Computed values

1. gallium arsenide, [110] axis strained uniaxially by +2.4%: DFT (LDA) E(ε) − E(0) 4.416 meV/atom, axial stress under uniaxial loading (tensile positive) 2.696 GPa
2. NbMo₂ [P3̄m1]: DFT-PBEsol D(E) averaged from about 0.2 eV below to about 0.2 eV above E_F 0.534 states/eV per atom, mean Fermi speed 7.576 10⁵ m/s, shear modulus (VRH average) 103.9 GPa, Young's modulus (Voigt–Reuss–Hill average) 273.4 GPa, elastic constant C11 384.3 GPa, elastic constant C12 172.1 GPa
3. molybdenum, P = 5 GPa: DFT-PBE elastic constant C44 106.4 GPa, Poisson's ratio (Voigt–Reuss–Hill average) 0.308, polycrystalline longitudinal sound velocity 6.601 km s⁻¹, transverse wave speed c_T in a polycrystalline solid 3.475 km s⁻¹, θ_D from the mean sound velocity 463.9 K [measured: Mo (Im-3m) at ambient pressure: C44 = 108 GPa (single crystal), transverse speed of sound = 3.4 km/s (293 K), Debye temperature = 460 K (calorimetric, natural isotopic composition); Mo (bcc, Im-3m) at ambient pressure: Poisson's ratio = 0.32 (298 K), longitudinal speed of sound = 6.25 km/s]
4. AlB2-type scandium diboride [P6/mmm], under biaxial strain of +1.6% in the (101̄0) plane, other dimensions fixed: CHGNet 0.3.0 (machine-learned potential) lowest ω_opt(Γ) (< 0 if imaginary) 271.6 cm-1